First-principles data

Ta₅VPtSb in Pmm2 was studied in r2SCAN meta-GGA, where its magnetic moment equals 0.27 μB/atom.

Within r2SCAN meta-GGA, VCu₃ in Pm3̄m is found to have a magnetic moment of 0.83 μB/atom.

Within r2SCAN meta-GGA, Mo2NiCo in P4/mmm (on the lattice of Mo2RhCo) is found to have a magnetic moment of 0.23 μB/atom.

Within DFT-LDA, LaCrC₂ in Amm2 (at 8 GPa) is found to have a magnetic moment of 0.22 μB/atom.

IrCo₆Ag₅ in Cmmm was studied in DFT (PBEsol), where its magnetic moment equals 0.93 μB/atom.

MoCoPd₂ in P4/mmm was studied in MS1, where its magnetic moment equals 0.59 μB/atom.

Within HSE06 hybrid DFT, V₅Te₄ in I4/m (at 3 GPa) (remark: doubtful) is found to have a magnetic moment of 1.00 μB/atom.

Within TM, Sc₂FeTl₄Sn₂ in I4/mmm (remark: doubtful: the cell isn't fully relaxed) is found to have a magnetic moment of 0.18 μB/atom.